With r²SCAN on r²SCAN+rVV10 geometries, we obtain for one HF molecule in low-density amorphous SiO2 (remark: not checked against measurements; the glass is a bond-switching model) a dissolution energy at the most favourable site (referenced to the free gas, negative for binding, 5-cell median) of -0.37 eV.